Calculated properties

Formula & Symmetry & Case & Functional & ΔE$_{sub}$ [eV] \\
\hline
AlAsGaSb & P3m1 & Bi substitutional on Sb (next to 4 Ga), 1 of 9 replaced & GGA-PBEsol & 0.5 \\